DFT results

compound, symmetry, method, remark, result
YRu2B2, I4/mmm, HSE06, -, formation energy -0.65 eV per atom
Hg2Mn2S3Te, Pm, HSE06, -, calculated band gap 0.68 eV
LuScV2O8, I-4, optB88-vdW, doubtful: it includes the strain energy of another functional's geometry, energy of mixing from LuVO4 and ScVO4 in the I41/a structure 5.777 meV/atom
VTi2Se6, R-3, optB88-vdW+SOC, -, magnetic moment 0.13 μB per atom